First-principles data

r2SCAN+rVV10 with HSE06 band edges gives P4/mbm Mo3B2(100) on Pm-3m TlBr(110) (remark: this method failed a lab check: a barrier's change between two metals on one substrate) a ΦBn of -0.103 eV and a ΦBp of 1.95 eV.
r2SCAN+rVV10 with HSE06 band edges predicts that a film of TiAl (101) on tetragonal zirconia-type HfO2 (001) has a ΦBn of 1.22 eV.